Computed values

PdAuSn6 in #148 was studied in DFT (LDA), where its electronic DOS in a window of about ±0.2 eV centered on the Fermi energy equals 0.441 states/eV per atom.
Within PET-MAD-S 1.6 (machine-learned potential), Ge4SSeTe2 in #160 (R3m configuration, 10% heteroatomic pairs) is found to have an average volume per atom of 25.1 Å^3/atom.
NbMoInC in #164 was studied in DFT (PBEsol), where its average volume per atom equals 14.9 Å^3/atom.
When Nb3Si (Pm-3n) is measured, the band gap is 0 eV (A15, a metal, no gap). Cr3Si-type Nb3Si was studied in rSCAN, where its calculated band gap equals 0.00 eV.
In the lab, CdS (P63mc) shows an electron mass of 0.21 m_e (average weighted mass). Within DFT (r2SCAN), rock-salt CdS in Fm-3m is found to have an electron effective mass m* of 0.23 m_e.
Within hybrid DFT (HSE06), Ca3Cd2As4 in #12 is found to have an average volume per atom of 24.4 Å^3/atom.
Within hybrid DFT (HSE06), Ru4IrNi in #156 is found to have a calculated band gap of 0.00 eV.
Within DFT (PBEsol), Nb3Cr5C4 in #99 (alternating spin-up and spin-down (110) planes) is found to have a net spin moment of 0.00 Bohr magnetons per atom.